Calculated properties

PET-OMat-S (machine-learned potential) gives CsLaSSe (No. 160) a C44 of 16.89 GPa, a polycrystalline Poisson's ratio ν (Hill average) of 0.264, a polycrystalline longitudinal elastic wave velocity vl of 3.544 km/s, a transverse sound velocity vt of the polycrystalline aggregate of 2.006 km/s and a Debye temperature from elastic constants of 203.2 K.
HSE predicts that TiNb3B4 (No. 25) has a Debye temperature from elastic constants of 832.7 K.
r2SCAN+rVV10 gives VRuIrGa (No. 216) (at 4.5 GPa) a calculated energy gap of 0.00 eV.
PET-OMAD-S (machine-learned potential) predicts that SrZnSn (No. 194) has a C44 of 29.11 GPa, a polycrystalline Poisson's ratio ν (Hill average) of 0.199, a polycrystalline longitudinal elastic wave velocity vl of 3.836 km/s, a transverse sound velocity vt of the polycrystalline aggregate of 2.352 km/s and a Debye temperature from elastic constants of 257.4 K.
HSE gives ordered Hg0.75Mg0.25S (No. 215) a calculated energy gap of 1.36 eV.
optB86b-vdW gives WAgPtNi (No. 119) a formation enthalpy of 0.22 eV per atom.
GGA-PBEsol gives SrAg2Al3 (No. 191) an electronic density of states near the Fermi level (within about 0.4 eV) of 0.291 states/eV per atom.
r2SCAN+SOC gives MgGaTlSe2Te2 (No. 5) (+4.5% shear strain between [001] and [010]) an E(ε) − E(0) of 3.814 meV/atom and a stress in shear of 0.880 GPa.
HSE06+D3(BJ) predicts that ordered Ga0.5Al0.5Se0.5S0.5 (No. 156) (-3% biaxial strain in the (0001) plane) has a calculated min. direct gap of 3.219 eV.
r²SCAN predicts that SrMgAgBi (No. 216) (remark: without LO-TO splitting) has a highest phonon wavenumber at q = 0 (without LO–TO splitting) of 137 1/cm.
GFN1-xTB (tight binding) gives InAl2P2As (No. 156) (+1.5% biaxial strain in the (10-10) plane) an E(ε) − E(0) of 3.646 meV/atom and a mean biaxial stress (tension positive) of 1.684 GPa.
GGA-PBEsol predicts that GaAl4PN4 (No. 1) has a formation enthalpy of -1.00 eV per atom.